Within MACE-MPA-0 (machine-learned potential), antimony at the vanadium position in VNb2CN2 [P-6m2, hexagonal] (1-in-4 replacement) is found to have a substitutional energy of 4.82 eV.
Within DFT (PBEsol), Ag substituting for Na in NaI [Fm-3m] (1 in 16) is found to have a substitutional energy of 2.38 eV.
Tantalum at the titanium position in TiNbSiGe [Cm, monoclinic] (1-in-8 replacement) was studied in DFT (PBEsol) (remark: doubtful: it includes the strain energy of another functional's geometry), where its substitutional energy equals 0.82 eV.
Gallium at the germanium position (next to 4 Ge) in ordered Ge0.75Si0.25 [P-4m2, tetragonal] (1-in-24 replacement) was studied in DFT (PBEsol) (remark: doubtful: it includes the strain energy of another functional's geometry), where its substitutional energy equals 0.07 eV.
Within PET-OMat-S (machine-learned potential), lead at the bismuth position in bismuth tantalum selenide BiTaSe4 [P-6m2, hexagonal] (1-in-4 doping, with -1.5% equibiaxial strain parallel to (0001)) (remark: doubtful: it includes the strain energy of another functional's geometry) is found to have a substitutional energy of 0.06 eV.
Cadmium at the tin position in cubic tin monophosphide (1-in-16 replacement) was studied in PET-OMat-S (machine-learned potential), where its substitutional energy equals 0.16 eV.
Rhodium at the copper position in Cu3Pt intermetallic [Pm-3m, cubic] (1-in-24 replacement) was studied in PET-OMat-S (machine-learned potential), where its substitutional energy equals 0.63 eV.
Within PET-OMat-S (machine-learned potential), Lu substituting for Y in a sheet of YCI (1 in 8) is found to have a substitutional energy of 0.26 eV.
Within r2SCAN+D3(BJ), thallium at the cadmium position in cadmium aluminum oxide [I41/amd, tetragonal] (1-in-4 replacement) (remark: doubtful: it includes the strain energy of another functional's geometry) is found to have a substitutional energy of 2.62 eV.
Within DFT (PBEsol), nitrogen at the phosphorus position (next to 4 Ga) in InGa2P2As [P3m1, trigonal] (1-in-8 replacement) is found to have a substitutional energy of 1.37 eV.
Within DFT (PBEsol), boron at the carbon position in 2H-carborundum [P63mc, hexagonal] (1-in-18 replacement) is found to have a substitutional energy of 2.22 eV.
Within PET-OMat-S (machine-learned potential), arsenic at the tellurium position in Sn3Se2Te [P-3m1, trigonal] (1-in-4 replacement) is found to have a substitutional energy of 0.61 eV.
Within DFT (PBEsol), cobalt at the palladium position in LiPd2Sn intermetallic [Fm-3m, cubic] (1-in-16 replacement) is found to have a substitutional energy of 1.41 eV.
Within PET-OMat-S (machine-learned potential), tantalum at the thorium position in thorium chromium silicide ThCr2Si2 [I4/mmm, tetragonal] (1-in-5 replacement) is found to have a substitutional energy of 2.39 eV.
Manganese on a lattice site in face-centered cubic metallic silver (1-in-27 replacement) was studied in PET-OMat-S (machine-learned potential), where its substitutional energy equals 0.56 eV.
Within PET-OMAD-S (machine-learned potential), zinc at the gallium position (site 2 of 2) in gallium aluminum phosphide Ga2AlP3 [P3m1, trigonal] (1-in-8 replacement) is found to have a substitutional energy of 0.85 eV.
Chlorine at the sulfur position in ordered HfS0.5Se0.5Te [P3m1, trigonal] (1-in-4 replacement) was studied in PBE+D3(BJ), where its substitutional energy equals -0.08 eV.
Within SevenNet-0 (machine-learned potential), zinc at the arsenic position (site 1 of 2) in ordered Ba0.5Sr0.5Pd2As2 [C2/m, monoclinic] (1-in-12 replacement) is found to have a substitutional energy of 0.12 eV.
Oxygen at the nitrogen position (next to 5 Sc and 1 Y) in yttrium scandium nitride YSc2N3 [I4/mmm, tetragonal] (1-in-15 replacement) was studied in DFT-LDA, where its substitutional energy equals -3.33 eV.
Nitrogen at the carbon position in Zr2InC MAX phase (1-in-8 replacement) was studied in LAK (remark: doubtful: it includes the strain energy of another functional's geometry), where its substitutional energy equals -1.64 eV.
Within DFT (PBE), aluminum at the germanium position in rhombohedral cesium tribromogermanate [R3m, rhombohedral] (1-in-7 replacement) (remark: doubtful: it includes the strain energy of another functional's geometry) is found to have a substitutional energy of -0.17 eV.
Sulfur at the nitrogen position (next to 1 Ge and 3 Si) in GeSi2N4 [Imma, orthorhombic] (1-in-16 replacement) was studied in MACE-MPA-0 (machine-learned potential), where its substitutional energy equals 3.52 eV.
Within r2SCAN meta-GGA, silicon at the phosphorus position in ordered In0.5Al0.5P0.5As0.5 [Pmm2, orthorhombic] (1-in-8 replacement) (remark: doubtful) is found to have a substitutional energy of 2.24 eV.
Within PET-OMat-S (machine-learned potential), Hf substituting for Zr in ZrWC [P3m1] (1 in 9) is found to have a substitutional energy of -0.17 eV.